Computed values

a Ga dangling bond (backed by two Sb and one O) near the interface of Al2O3 on Ga-terminated GaSb(001), 0.0 Å into the GaSb from interface 1, the upper cation-terminated (001) face of GaSb against Al2O3 by TASK (remark: one site in one model; shallow levels aren't counted) → most stable defect charge state with the Fermi energy at the valence-band maximum of GaSb 1 e, stable charge state at the CBM of GaSb -1 e